Formula; Space group; Case; Theory; Remark; Conduction-band effective mass [m₀]
hexagonal CsRbMg2Cl6; P-6m2, No. 187; -; PBE+D3(BJ); -; 0.38
monoclinic Al12P9SbAs2; Cm, No. 8; -; GGA-PBE; doubtful; 0.33
InSbSe3; R3m; -; PBE+D4; -; 0.19
tetragonal K2MgCrF6; I4/mmm, No. 139; -; GGA-PBE; -; 2.86
ε-InSe; -; two-dimensional (2D) nanosheet, 3-layer; PBE+D3(BJ); -; 0.14
Cd2Zn6SeS5Te2; Cmm2; -; PBE+D3(BJ); -; 0.12
GeBi2S2Te2; R3m; -; r2SCAN+rVV10; -; 0.22
tetragonal Sr2H2BrCl; P4mm, No. 99; -; r²SCAN; -; 0.56
rhombohedral Li2Sr6SbAsO12; R-3, No. 148; -; r²SCAN; -; 0.47
monoclinic BiSbS3; C2/m, No. 12; two-dimensional (2D) nanosheet, 1 ML; r2SCAN+D3(BJ); -; 0.17
rhombohedral ScAlBr6; R-3, No. 148; -; GGA-PBE; -; 1.11
monoclinic YGaAlN3; Cc, No. 9; -; GGA-PBE; -; 0.68
triclinic Sc2Al3InN6; P1, No. 1; -; GGA-PBE; -; 0.37
trigonal In9Al2GaSe12; P31m, No. 157; -; rev-vdW-DF2; -; 0.09
BN; P-6m2; sheet, 2 layers; MS2; -; 0.50
lanarkite (Pb2SO5); -; -; GGA-PBE; -; 0.59
orthorhombic Al4TaNb3O16; Immm, No. 71; -; r²SCAN; -; 0.95
WMoS2Se2; Cm; -; optB88-vdW; doubtful; 0.78
rhombohedral La4Hf3TiO14; R-3m, No. 166; -; GGA-PBE; -; 2.06
rhombohedral InAlO3; R3m, No. 160; -; PBE+D3; -; 0.27
tetragonal MoWO6; P4mm, No. 99; -; r²SCAN; doubtful; 0.26
Mo2SSe3; Cm; sheet, 3 layers; PBE+D3(BJ); doubtful; 0.70
triclinic ZrSnGe2O8; P-1, No. 2; -; r²SCAN; -; 0.34
cubic MgZnAl4O8; F-43m, No. 216; -; GGA-PBE; -; 0.35
rhombohedral CdZn4S5; R3m, No. 160; -; LDA; -; 0.16
monoclinic Mg2GeSiN4; Pc, No. 7; -; LDA; -; 0.31
monoclinic Na4SiGeS6; Cm, No. 8; -; GGA-PBE; -; 1.48
BiSbSe3; -; sheet; GGA-PBE; -; 0.12
PbHg2Zn3Se6; Cm; -; GGA-PBE; -; 0.26
monoclinic Mg2SnSiN4; Pc, No. 7; -; GGA-PBEsol; -; 0.26
W3S4Se2; Cm; -; PBE+D3(BJ); -; 0.54
BiTeI; P63mc; sheet, 4 layers; r2SCAN+D4; -; 0.31